Simulation summary

At the PBEsol level, PtNiGe2 (space group Pmn2_1, no. 31) shows an E_f of -0.42 eV atom⁻¹.